Computed values

Within HSE06 ΔSCF on r2SCAN geometries, Ga substituting for Zr complexed with Ta substituting for Zr in monoclinic ZrO2 (charge 0, atom: O with 1 Ga at 2.02 Å, 1 Ta at 2.05 Å and 1 Zr at 2.13 Å, 2.0 Å from the defect) (remark: such values missed their lab check) is found to have a ΔEB(O 1s) relative to the same site in the perfect lattice of 0.12 eV and an O 1s core-level shift with respect to the site-averaged pristine bulk value of -0.13 eV. An O atom (bonded to 2 Si at 1.68 to 1.69 Å and 1 Hf at 2.72 Å; 4.3 Å from the defect's centre; 0.4 Å into the amorphous HfO2 from the interface) at a Si dangling bond (backed by three Si) with N in place of the Si (charge 0; 1.0 Å into the Si from the interface) in a stack of HfO2 on (001)-oriented Si was studied in HSE06 ΔSCF (remark: atoms' shifts narrowly missed their lab check; one small model of the interface), where its ΔEB(O 1s) relative to the same atom in the defect-free system equals 0.02 eV.